We ran GGA-PBE on cubic dinickel silicide [Fm-3m, #225] (remark: doubtful: the cell's symmetry or starting geometry may have kept it from a lower structure) and found that its lattice constant a is 5.320 Å.
When tetragonal molybdenum monoboride (-3.6% biaxial strain in the (110) plane) is calculated with DFT-LDA, the lattice constant a is 3.068 Å, the lattice constant c is 16.22 Å, the density is 9.302 g/cm³, the mean distance to the nearest neighbour is 2.018 Å, the shortest distance from B to its first shell of neighbours is 1.823 Å and the longest distance from B to its first shell of neighbours is 1.823 Å. Measurements on unstrained MoB (MoB type, I41/amd) find a = 3.11 Å. Measurements on unstrained MoB (α, tetragonal, I41/amd) find a density of 8.77 g/cm³ (theoretical density).
When trigonal InBN2 [P3m1, #156] is calculated with GGA-PBEsol, the lattice constant a is 3.039 Å, the lattice constant c is 5.188 Å, the density is 6.150 g/cm³ and the mean distance to the nearest neighbour is 1.702 Å.
When orthorhombic Eu3Co7Ni2Ga6 [Amm2, #38] is calculated with PBE+U, the lattice constant a is 4.067 Å, the lattice constant b is 15.71 Å and the lattice constant c is 8.891 Å.